Simulation summary

MnCoSi4 (Cmce) by r2SCAN with the gap of HSE06, with independent particles => film extinction coefficient at 365 nm 2.37, film n at 365 nm 3.90
Ag2CuAsS4 (I-42m, no. 121), temperature: 300 by DFT (r2SCAN) => largest eigenvalue of κ_lat (r2SCAN, phonon BTE, T = 300 K) 0.76 W m-1 K-1, mean κ_lat at 300 K with no phonon–isotope scattering (r2SCAN phonon BTE) 0.68 W m-1 K-1, four-phonon scattering fraction for heat-carrying modes at 300 K from the Boltzmann transport equation with r2SCAN 28.0 %, phonon MFP at 50% of cumulative κL at 300 K from the Boltzmann transport equation with r2SCAN 4.0 nm, κ_lat along the a axis at 300 K from the phonon Boltzmann equation in r2SCAN 0.76 W m-1 K-1, phonon thermal conductivity along b at 300 K from r²SCAN Boltzmann transport calculations 0.76 W m-1 K-1
Rb6TlMnO6 (P21, no. 4) by r2SCAN+U => formation energy -1.4 eV/atom
RuMo2Se4 (P-1, no. 2) by an optimally tuned hybrid (PBE-based, with a spin-orbit correction) => computed Eg,dir − Eg,fund (OT hybrid functional) 0.00 eV
CuGaGeSiAs2P2(-111) slab (P1, no. 1) by DFT (r2SCAN) (remark: may be polar) => surface energy per unit area 1.0 J/m2
Nb9Ge2Sb(10-14) slab (P-3c1, no. 165) by DFT (r2SCAN) => work function Φ 3.8 eV
NaSr2Ta3O9(0001) slab (P-3c1, no. 165) by DFT (r2SCAN) => surface energy per unit area 1.4 J/m2
sillenite-type bismuth silicon oxide, wavelength: 248, thickness: 2000, diameter: 50, bias: 3, gap: HSE06, bands: semilocal, permittivity: 56 by HSE06, with r2SCAN's spin-orbit correction (remark: with an input set by hand) => computed absorber energy bandgap (Eg) in the photodiode 3.31 eV